Compound & Space group & System & Theory & Result \\
\hline
Ga2SiTe & I-42d & Mo on the Ga site (Mo(Ga)) & the study of a defect in HSE06 (with r²SCAN's lattice and size correction) & donor level below the CBM (HSE06) 0.94 eV; HSE06 defect acceptor level above the VBM 1.10 eV; depth of the deepest CTL from the closest band edge (HSE06 hybrid functional) 0.52 eV \\
B3Mo2NiW & Cmcm & - & r2SCAN & formation enthalpy -0.5 eV/atom \\